Computed values

r2SCAN+rVV10 gives a free-standing (011) film of 8 cation layers cut from polar orthorhombic (Pca21) Hf0.5Zr0.5O2 (polar axis c, Hf and Zr in alternate planes, at +1.5% biaxial strain, with 1 × (OH⁻ added on the positive face and H⁺ added on the negative face) per 39 Å² cell) (remark: not checked against measurements; rough, as the bare film leaves this phase) a formation energy per pair of surface charges from the clean film and H₂O (negative when energetically favoured) of -1.285 eV.
one-shot HSE06 on r2SCAN+rVV10 orbitals and geometries gives a free-standing (110) slab of tetragonal (P42/nmc) HfO₂ with 6 cation layers (indexed to lattice parameters 3.6, 3.6 and 5.2 Å, peroxo groups on both faces, from 2 added O per 26 Å² cell on each) (remark: not checked against measurements; the bare film was held to its symmetry) an E_ads per O bound as peroxide (vs. bare film + O₂, negative if favorable) of 0.128 eV and a change in ionization potential relative to the bare film (from the bulk VBM, averaged over both surfaces) of 0.19 eV.